First-principles data

Within ωB97M-V/SMD//B3LYP-D4, the Ti(OH)<sub>3</sub>-NH<sub>2</sub> + HCl reaction in water (Ti–N cleavage, cluster model of an oxidized Ti nitride surface) (3 further explicit waters, etchant at 1 mol/L, its parts already together, a path on which the metal first binds the new group) (remark: this method missed its lab check; includes the metal's uptake of water; the metal may hold too few waters) is found to have a Gibbs free energy of the product complex relative to the separated reactants at 25 °C of -44.4 kJ/mol.
Ga–O bond cleavage in the gallium silicate cluster model Ga(OH)<sub>2</sub>(H<sub>2</sub>O)–OSi(OH)<sub>3</sub> by HF with H<sub>3</sub>O⁺ in aqueous solution (3 further explicit waters, etchant at 1 mol/L, its parts already together, a path on which the metal first binds the new group) was studied in ωB97M-V/C-PCM//B3LYP-D4 (remark: this method missed its lab check; includes the metal's uptake of water; the metal may hold too few waters; forms with a further bridge, which can be much lower, were left out), where its Gibbs free energy of the product complex relative to the separated reactants at 25 °C equals -35.3 kJ/mol.
Si-Si scission by OH⁻(aq) (Si model cluster: Si(SiH<sub>3</sub>)F<sub>2</sub>-SiH<sub>3</sub>) (3 further explicit waters, etchant at 1 mol/L, associative path) was studied in ωB97M-V/SMD//B3LYP-D4 (remark: this method missed its lab check), where its Gibbs free energy of the product complex relative to the separated reactants at 25 °C equals -175.0 kJ/mol.
Within ωB97M-V/C-PCM//B3LYP-D4, the aqueous cleavage of the In-P bond of In(OH)2(H2O)-PH2 (a cluster model of InP) by HCl (3 further explicit waters, etchant at 1 mol/L, its parts already together, a path on which the metal first binds the new group) (remark: this method missed its lab check; includes the metal's uptake of water; the metal may hold too few waters) is found to have a Gibbs free energy of the product complex relative to the separated reactants at 25 °C of -63.8 kJ/mol.
Within PBE0-D3(BJ)/SMD//B3LYP-D4, the aqueous cleavage of the Si-O bond of SiF3-OSi(OH)3 (a cluster model of SiO2) by NH2OH (by its O) (3 further explicit waters, etchant at 1 mol/L, associative path) (remark: this method missed its lab check) is found to have a Gibbs free energy of the product complex relative to the separated reactants at 25 °C of -10.9 kJ/mol.
Within r²SCAN-D4/SMD//B3LYP-D4, the ring-opening reaction between aqueous OH⁻ and the strained-SiO<sub>2</sub> model compound Si(OH)<sub>2</sub>O(SiH<sub>2</sub>O) via Si–O scission at Si(OH)<sub>2</sub>-O (3 further explicit waters, etchant at 1 mol/L, associative path) (remark: this method missed its lab check) is found to have a Gibbs free energy of the product complex relative to the separated reactants at 25 °C of -124.7 kJ/mol.
the aqueous cleavage of the Si-Sb bond of SiH2(OH)-SbH2 (a cluster model of antimony-doped silicon) by F⁻ (3 further explicit waters, etchant at 1 mol/L, associative path) was studied in PBE0-D3(BJ)/SMD//B3LYP-D4 (remark: this method missed its lab check), where its Gibbs free energy of the product complex relative to the separated reactants at 25 °C equals -22.0 kJ/mol.
the aqueous cleavage of the Si-N bond of Si(NH2)3-NH2 (a cluster model of silicon nitride) by acid hydrolysis with H3O⁺ (3 further explicit waters, etchant at 1 mol/L, associative path) was studied in DLPNO-CCSD(T)/CBS//B3LYP-D4 plus ωB97M-V/SMD solvation (remark: this method missed its lab check), where its Gibbs free energy of the product complex relative to the separated reactants at 25 °C equals -134.4 kJ/mol.